First-principles data

According to ωB97M-V//ωB97X-D3(BJ), the gas-phase dissociation Pt(CO)2(PF3) → Pt(CO)(PF3) + CO (remark: not checked against measurements) has a bond dissociation energy at 0 K of 1.10 eV.

According to r2SCAN+rVV10, Nb(OEt)5 adsorbed on α-cristobalite SiO2(101) with 4.9 single silanols per nm² (coverage 0.61 per nm², intact) has a net Bader charge on the adsorbate of 0.04 e and a vacuum level shift on adsorption of -0.27 eV.

According to r2SCAN+rVV10 on r2SCAN geometries, the recoil ejection of SiCl from the surface of Si(100)-(2×1), with one H on each dimer atom, then modified (H replaced by Cl: 3.4 per nm²) (kick along the outward normal to the group SiCl as a whole, which has 3 Si-Si bonds to the surface and whose Si lies 1.96 Å below the highest atom, 1.18 nm² cell at 0 K) (remark: the same calculation in r2SCAN missed its lab check on differences between elements' cohesive energies) has a frozen-atom removal energy (to take neutral SiCl far away with every atom frozen) of 6.53 eV.

According to r2SCAN meta-GGA, an O atom (bonded to 1 In and 2 Ga at 1.84 to 2.21 Å) in a-InGaZnO (In:Ga:Zn = 1:4:1) (undefected host, quenched structure no. 1) (remark: such values missed their lab check; a learned potential made the glass) has a quadrupole coupling C_Q of ¹⁷O of 5.82 MHz and a field-gradient asymmetry η of 0.21.

At the RPBE on rescaled r2SCAN geometries level, cleavage fracture along a (111) sheet of H_i defects in rhodium (Rh) in Fm-3m (H coverage 4.0 atoms nm⁻² or 1 per 4 primitive 1×1 cells, no net cell charge, cleavage through a 2.19 Å interlayer gap) (remark: may be of another magnetic state) shows a change in the relaxed work of separation per H atom (its segregation energy from the crystal to the new surface, negative if it embrittles) of -0.75 eV and a relative change in the relaxed work of separation (from the pure crystal's) of -12.8 %.

According to r2SCAN+rVV10, the reaction SiH4(g) → SiH3* + H* (dissociative adsorption; SiH3 goes to the N atom and H to the In atom) at two bonded surface atoms (bare In and bare N) on InN(10-10) clean surface (1.61 nm² surface cell) has a Si-N distance at the transition state (a bond that the reaction forms) of 2.49 Å, a H-In distance at the transition state (a bond that the reaction forms) of 2.16 Å, a Si-H distance at the transition state (a bond that the reaction breaks) of 1.54 Å and a lower bound on the transition state's imaginary frequency of 128 cm-1.

At the DD-PBE0 on HSE06 geometries level, a substitutional carbon impurity at the lanthanum site in hexagonal lanthanum oxide in P-3m1 (charge +3, spin 1, about C1 symmetry, nucleus: La with 7 O at 2.29 to 2.71 Å, 6.38 Å from the atom with the most spin) (remark: a lower, rearranged state exists; not fully relaxed; the isotropic part lacks core polarization) shows an isotropic ¹³⁹La hyperfine coupling a of 3.89 MHz and an axial ¹³⁹La hyperfine coupling b (A∥ = a + 2b) of 17.6 MHz.

At the B2GP-PLYP-D3(BJ)//ωB97X-D3(BJ) level, dissociative attachment (e + PBr → P + Br⁻, gas phase) (remark: not checked against measurements) shows a thermochemical threshold energy at 0 K of -0.53 eV.